* Ir substituting for Al at the Σ3 (112)[1-10] symmetric tilt grain boundary in CsCl-type IrAl, one antisite atom per 0.88 nm²: PBEsol (remark: not checked against measurements) impurity segregation energy at the most favourable site with respect to a substitutional lattice site in bulk IrAl (negative = exothermic) -1.49 eV